Simulation summary

HISS run on O vacancy with added N near the amorphous HfO2/amorphous InGa3Zn2O8 interface, 0.1 Å into the amorphous HfO2 from interface 2 (remark: one site in one model; the defect moves or rebonds away from this site; a lower structure may be missing; the passivant doesn't stay bonded at the defect; includes a wider rearrangement of the stack; its depth differs with its charge; not checked against measurements) finished: N binding energy with E_F at the valence band edge of a-InGa3Zn2O8 (free-atom reference, positive = bound) = 8.44 eV